Computed values

Formula, Symmetry, Theory, Result
Ir3P2Pt2, P4/nmm, r2SCAN+rVV10, density 16.84 g/cm³; energy relative to competing phases 13 meV per atom; atomization energy per atom 6.42 eV atom⁻¹; total DOS at the Fermi energy 0.32 per eV per atom
As6Ge2NbTa, C2/m, r2SCAN+rVV10, density 7.18 g/cm³; energy relative to competing phases 69 meV per atom; atomization energy per atom 4.47 eV atom⁻¹; total DOS at the Fermi energy 0.11 per eV per atom
CeCuSe2, P2_1/c, DFT-r2SCAN, density 6.57 g/cm³; energy relative to competing phases -26 meV per atom; atomization energy per atom 4.71 eV atom⁻¹
Mg2Sc2O5, P-1, DFT-r2SCAN, density 3.60 g/cm³; energy relative to competing phases 90 meV per atom; atomization energy per atom 6.23 eV atom⁻¹
BaMnS5Sc2, Cmcm, DFT-r2SCAN, density 3.74 g/cm³; energy relative to competing phases 35 meV per atom; atomization energy per atom 5.14 eV atom⁻¹
CrN9Ta17, P1, DFT-r2SCAN, density 15.22 g/cm³; energy relative to competing phases 37 meV per atom; atomization energy per atom 7.72 eV atom⁻¹; total DOS at the Fermi energy 0.36 per eV per atom
Cu3O5Sn, P1, r2SCAN+rVV10, density 6.45 g/cm³; energy relative to competing phases 170 meV per atom; atomization energy per atom 4.36 eV atom⁻¹
AlInN4Zn3, Pc, DFT-r2SCAN, density 5.98 g/cm³; energy relative to competing phases 52 meV per atom; atomization energy per atom 3.63 eV atom⁻¹